Ti2ZnAl (110) [#123], thickness t = 5.9 Å by r²SCAN => density of states within about 0.2 eV of the Fermi level 1.163 states/eV per atom
Fe2Co3, thin film exposing the (0001) face, ≈8-Å-thick layer, film plane {111} in the underlying cubic frame, outermost Co exchanged for Mn by WC => density of states within about 0.2 eV of the Fermi level 1.115 states/eV per atom, spin polarisation near the Fermi level -42.11 %, largest spin moment on one atom 3.804 μB
Pt3Zn2 (10-11) [#166], thickness t = 9.7 Å by LDA => density of states within about 0.2 eV of the Fermi level 0.586 states/eV per atom
Sr2In3Bi2 (100) [#12], thickness t = 11.2 Å by GGA-PBEsol => density of states within about 0.2 eV of the Fermi level 0.523 states/eV per atom
Au3Sn4, thin film exposing the (100) face, ~8 Å thick, indexed on the ordered crystal's axes by GGA-PBEsol => density of states within about 0.2 eV of the Fermi level 0.512 states/eV per atom
NaRuPb2O6 (001) [#14], thickness t = 16.1 Å by LDA => density of states within about 0.2 eV of the Fermi level 0.342 states/eV per atom, spin polarisation near the Fermi level 31.84 %, largest spin moment on one atom 0.857 μB
IrNi2Sb6 [P-31m], (10-11) surface, 11.3 Å film by GGA-PBEsol => density of states within about 0.2 eV of the Fermi level 0.462 states/eV per atom
ZnAl3 [P4/mmm], (110) surface, 6.0 Å film by GGA-PBEsol => density of states within about 0.2 eV of the Fermi level 0.509 states/eV per atom